Task: estimate the r2SCAN with HSE06 band edges result for Al_Sn in Ba2Sn3O8 (#12) (Wyckoff position 2a (0, 0, 0)).
Answer: unpaired electrons (charge +1) 0.00, unpaired electrons (charge 0) 1 and unpaired electrons (charge -1) 0.00

Measurements on Mn (I-43m) find a work function of 3.95 eV (approximate, photoelectric threshold).
Task: estimate the DFT-r2SCAN result for manganese(100) surface (#217) (terminated by 2 Mn over 2 Mn and 4 Mn).
Answer: work function 4.25 eV

Task: estimate the DFT-r2SCAN result for BiMgVO5(10-2) surface (#14) (terminated by O over BiO, O, V, Mg and O).
Answer: surface energy 0.67 J/m2

Q: What does DFT-HSE06 give for gallium dibromide(001) surface (#52) (terminated by 2 Br over GaBr2, from the bulk band edges)?
A: The electron affinity is 3.46 eV.